PBEsol+SOC predicts that BiRhS$_2$ (R$\bar{3}$m) has a density of electronic states g(E) within roughly 0.4 eV on either side of the Fermi level of 0.299 states/eV per atom.
GGA-PBEsol gives the point defect Sn$_{\mathrm{Ge}}$ in FeMn$_2$GeN (I4/mcm) (1-in-8 replacement) (remark: doubtful) a density of electronic states g(E) within roughly 0.4 eV on either side of the Fermi level of 0.955 states/eV per atom, a DOS spin polarization near E$_F$ of -7.55 %, a total spin magnetic moment of the cell of 4.265 μB and a maximum local spin moment of 1.085 μB.
r²SCAN gives the point defect Hf$_{\mathrm{Sr}}$ (9-fold site) in InIr$_2$Sr$_2$Si (P4mm) (1-in-8 replacement) a density of electronic states g(E) within roughly 0.4 eV on either side of the Fermi level of 0.486 states/eV per atom.
r²SCAN gives PtNi$_3$V$_2$Si$_6$ (Fmm2) a density of electronic states g(E) within roughly 0.4 eV on either side of the Fermi level of 0.479 states/eV per atom, a DOS spin polarization near E$_F$ of 48.01 % and a maximum local spin moment of 0.885 μB.